Calculated properties

Q: What does PBEsol on HSE06 bands + SOC give for GeSiC2 (P-4m2) (remark: doubtful)?
A: The direction-averaged μe at 300 K is 1330 cm2/V·s, the in-plane (basal) electron mobility at 300 K is 1001 cm2/V·s, the μe along c at 300 K is 1987 cm2/V·s, the Tr(μh)/3 at T = 300 K is 376.8 cm2/V·s, the mobility of holes parallel to the basal plane at T = 300 K is 379.3 cm2/V·s and the mobility of holes in the c direction at 300 K is 371.7 cm2/V·s.

Q: What does r2SCAN meta-GGA give for Nb2B (P-3m1)?
A: The polarization-averaged intraband plasma energy is 4.738 eV, the unscreened plasma energy in the basal plane is 5.166 eV, the ωp ∥ c is 3.737 eV, the ρ0λ averaged over transport directions is 9.807 10⁻¹⁶ Ω m², the (ρλ)_ab is 8.446 10⁻¹⁶ Ω m² and the ρ0λ along c is 14.47 10⁻¹⁶ Ω m².

Q: What does DFT-LDA give for RuCuAl (F-43m)?
A: The average volume per atom is 14.3 Å3/atom.

Q: What does GGA-PBEsol give for PdRh3 (Pm-3m)?
A: The average volume per atom is 13.8 Å3/atom.